KI4Br in P-1, #2 by r2SCAN+rVV10 => mean Bader atomic volume of potassium 22.8 Å3, mean Bader atomic volume of iodine 47.6 Å3, mean Bader atomic volume of bromine 38.3 Å3
MgGaCrS4 in Imma, #74 by r²SCAN => mean Bader atomic volume of magnesium 6.4 Å3, mean Bader atomic volume of gallium 10.4 Å3, mean Bader atomic volume of chromium 9.9 Å3, mean Bader atomic volume of sulfur 26.9 Å3
Ca2Au4Ga3Ge in P-4m2, #115 by r²SCAN => mean Bader atomic volume of calcium 14.6 Å3, mean Bader atomic volume of gold 26.5 Å3, mean Bader atomic volume of gallium 16.4 Å3, mean Bader atomic volume of germanium 19.3 Å3
C7H7IN2O in C2/c, #15 by r2SCAN+rVV10 => mean Bader atomic volume of carbon 10.2 Å3, mean Bader atomic volume of hydrogen 4.9 Å3, mean Bader atomic volume of oxygen 16.8 Å3, mean Bader atomic volume of nitrogen 12.9 Å3, mean Bader atomic volume of iodine 44.4 Å3
Tl2ReF7 in C2/c, #15 by r²SCAN => mean Bader atomic volume of thallium 28.7 Å3, mean Bader atomic volume of rhenium 9.7 Å3, mean Bader atomic volume of fluorine 13.8 Å3
Ca8Ir2In in C2, #5 by r²SCAN => mean Bader atomic volume of calcium 20.8 Å3, mean Bader atomic volume of iridium 58.2 Å3, mean Bader atomic volume of indium 63.9 Å3
Hf3NiPd2Ga3 in P-6 by r²SCAN => mean Bader atomic volume of hafnium 14.0 Å3, mean Bader atomic volume of nickel 16.9 Å3, mean Bader atomic volume of palladium 20.3 Å3, mean Bader atomic volume of gallium 16.1 Å3
MgPd4PtSb in P4/mmm, #123 by r²SCAN => mean Bader atomic volume of magnesium 5.3 Å3, mean Bader atomic volume of palladium 18.4 Å3, mean Bader atomic volume of platinum 21.0 Å3, mean Bader atomic volume of antimony 18.3 Å3